Formula  System  Functional  Remark  Result
a 4-atom Sb cluster on bare CoSi2(111), ending in a Si-Co-Si trilayer  lowest heaped or upright form  r2SCAN+rVV10  -  smallest Sb-Sb separation within the cluster 2.87 Å; minimum distance to surface Si atoms 2.59 Å; total Bader charge of the cluster 0.21 e; total Hirshfeld spin moment of the cluster 0.0 μB; energy to detach the cluster from the support with its shape held frozen (positive if bound) 8.59 eV
Sb_5/F-TiN(111) (full F layer on the next N sites)  energetically preferred flat adsorption geometry  r2SCAN+rVV10  an idealized termination  smallest Sb-Sb separation within the cluster 2.67 Å; minimum distance to surface F atoms 3.58 Å; total Bader charge of the cluster -0.13 e; total Hirshfeld spin moment of the cluster 0.8 μB; energy to detach the cluster from the support with its shape held frozen (positive if bound) 0.85 eV